{"compound": "tetragonal Ba3Y2O6", "space_group": "I4/mmm, #139", "system": "electrons as charge carriers", "method": "r²SCAN + SOC", "thermopower at 300 K for a doping level of 1e+18 cm⁻³ [μV K⁻¹]": -557, "thermopower at 300 K for a doping level of 1e+19 cm⁻³ [μV K⁻¹]": -359, "thermopower at 300 K for a doping level of 1e+20 cm⁻³ [μV K⁻¹]": -162, "thermopower at 300 K for a doping level of 1e+21 cm⁻³ [μV K⁻¹]": -24}
{"compound": "BaZrWO6", "space_group": "P-31c", "system": "holes", "method": "HSE06 + SOC", "thermopower at 300 K for a doping level of 1e+18 cm⁻³ [μV K⁻¹]": 524, "thermopower at 300 K for a doping level of 1e+19 cm⁻³ [μV K⁻¹]": 328, "thermopower at 300 K for a doping level of 1e+20 cm⁻³ [μV K⁻¹]": 154, "thermopower at 300 K for a doping level of 1e+21 cm⁻³ [μV K⁻¹]": 76}
{"compound": "orthorhombic Ca2Ga2O5", "space_group": "Ima2, #46", "system": "electrons as charge carriers", "method": "r²SCAN + SOC", "thermopower at 300 K for a doping level of 1e+18 cm⁻³ [μV K⁻¹]": -352, "thermopower at 300 K for a doping level of 1e+19 cm⁻³ [μV K⁻¹]": -168, "thermopower at 300 K for a doping level of 1e+20 cm⁻³ [μV K⁻¹]": -48}
{"compound": "monoclinic CuNbO3", "space_group": "P2_1/c, #14", "system": "free holes", "method": "HSE06 + SOC", "thermopower at 300 K for a doping level of 1e+18 cm⁻³ [μV K⁻¹]": 710, "thermopower at 300 K for a doping level of 1e+19 cm⁻³ [μV K⁻¹]": 512, "thermopower at 300 K for a doping level of 1e+20 cm⁻³ [μV K⁻¹]": 315, "thermopower at 300 K for a doping level of 1e+21 cm⁻³ [μV K⁻¹]": 135}
{"compound": "tetragonal ordered Hf0.5Ti0.5O2", "space_group": "I4_1/a, #88", "system": "electrons as charge carriers", "method": "r²SCAN + SOC", "thermopower at 300 K for a doping level of 1e+18 cm⁻³ [μV K⁻¹]": -750, "thermopower at 300 K for a doping level of 1e+19 cm⁻³ [μV K⁻¹]": -551, "thermopower at 300 K for a doping level of 1e+20 cm⁻³ [μV K⁻¹]": -353, "thermopower at 300 K for a doping level of 1e+21 cm⁻³ [μV K⁻¹]": -157}
{"compound": "orthorhombic Y2Ru3Ge5", "space_group": "Ibam, #72", "system": "free holes", "method": "r²SCAN + SOC", "remark": "The undoped crystal's own electrons and holes change the coefficient by 10 μV/K or more up to 10²⁰ per cm³ at 300 K, up to 10²¹ at 600 K and up to 10²¹ at 900 K, and the second set's often at heavier doping and lower temperature too. Those values hang on the overlap, and on giving electrons and holes the same relaxation time. HSE06 gives these bands no gap", "thermopower at 300 K for a doping level of 1e+18 cm⁻³ [μV K⁻¹]": 7, "thermopower at 300 K for a doping level of 1e+19 cm⁻³ [μV K⁻¹]": 8, "thermopower at 300 K for a doping level of 1e+20 cm⁻³ [μV K⁻¹]": 20, "thermopower at 300 K for a doping level of 1e+21 cm⁻³ [μV K⁻¹]": 25}
{"compound": "emplectite BiCuS2", "system": "free holes", "method": "r²SCAN + SOC", "remark": "The undoped crystal's own electrons and holes change the coefficient by 10 μV/K or more up to 10¹⁹ per cm³ at 600 K and up to 10²⁰ at 900 K, and the second set's often at heavier doping and lower temperature too. Those values, of which some even have their sign reversed, hang on the gap, and on giving electrons and holes the same relaxation time. r2SCAN usually makes a gap too narrow. HSE06 gives these bands a gap of 1.07 eV", "thermopower at 300 K for a doping level of 1e+18 cm⁻³ [μV K⁻¹]": 643, "thermopower at 300 K for a doping level of 1e+19 cm⁻³ [μV K⁻¹]": 445, "thermopower at 300 K for a doping level of 1e+20 cm⁻³ [μV K⁻¹]": 250, "thermopower at 300 K for a doping level of 1e+21 cm⁻³ [μV K⁻¹]": 95}
{"compound": "Ba2NBr", "space_group": "R-3m", "system": "electrons", "method": "r²SCAN + SOC", "remark": "The undoped crystal's own electrons and holes change the coefficient by 10 μV/K or more up to 10¹⁸ per cm³ at 900 K, and the second set's often at heavier doping and lower temperature too. Those values hang on the gap, and on giving electrons and holes the same relaxation time. r2SCAN usually makes a gap too narrow. HSE06 gives these bands a gap of 1.90 eV", "thermopower at 300 K for a doping level of 1e+18 cm⁻³ [μV K⁻¹]": -532, "thermopower at 300 K for a doping level of 1e+19 cm⁻³ [μV K⁻¹]": -335, "thermopower at 300 K for a doping level of 1e+20 cm⁻³ [μV K⁻¹]": -153, "thermopower at 300 K for a doping level of 1e+21 cm⁻³ [μV K⁻¹]": -42}
{"compound": "rhombohedral Zn3Al2Te6", "space_group": "R3, #146", "system": "electrons as charge carriers", "method": "HSE06 + SOC", "thermopower at 300 K for a doping level of 1e+18 cm⁻³ [μV K⁻¹]": -636, "thermopower at 300 K for a doping level of 1e+19 cm⁻³ [μV K⁻¹]": -438, "thermopower at 300 K for a doping level of 1e+20 cm⁻³ [μV K⁻¹]": -247, "thermopower at 300 K for a doping level of 1e+21 cm⁻³ [μV K⁻¹]": -74}
{"compound": "monoclinic Ag2HgSiTe3Se", "space_group": "Cm, #8", "system": "free holes", "method": "r²SCAN + SOC", "remark": "The undoped crystal's own electrons and holes change the coefficient by 10 μV/K or more up to 10¹⁸ per cm³ at 600 K and up to 10¹⁹ at 900 K, and the second set's often at heavier doping and lower temperature too. Those values, of which some even have their sign reversed, hang on the gap, and on giving electrons and holes the same relaxation time. r2SCAN usually makes a gap too narrow. HSE06 gives these bands a gap of 0.83 eV", "thermopower at 300 K for a doping level of 1e+18 cm⁻³ [μV K⁻¹]": 364, "thermopower at 300 K for a doping level of 1e+19 cm⁻³ [μV K⁻¹]": 187, "thermopower at 300 K for a doping level of 1e+20 cm⁻³ [μV K⁻¹]": 86, "thermopower at 300 K for a doping level of 1e+21 cm⁻³ [μV K⁻¹]": 44}
{"compound": "calcite-type MgCO3", "system": "free holes", "method": "HSE06 + SOC", "thermopower at 300 K for a doping level of 1e+18 cm⁻³ [μV K⁻¹]": 824, "thermopower at 300 K for a doping level of 1e+19 cm⁻³ [μV K⁻¹]": 626, "thermopower at 300 K for a doping level of 1e+20 cm⁻³ [μV K⁻¹]": 428, "thermopower at 300 K for a doping level of 1e+21 cm⁻³ [μV K⁻¹]": 232}
{"compound": "orthorhombic Na3Ca2TaO6", "space_group": "Fddd, #70", "system": "electrons as charge carriers", "method": "HSE06 + SOC", "thermopower at 300 K for a doping level of 1e+18 cm⁻³ [μV K⁻¹]": -525, "thermopower at 300 K for a doping level of 1e+19 cm⁻³ [μV K⁻¹]": -329, "thermopower at 300 K for a doping level of 1e+20 cm⁻³ [μV K⁻¹]": -159, "thermopower at 300 K for a doping level of 1e+21 cm⁻³ [μV K⁻¹]": -74}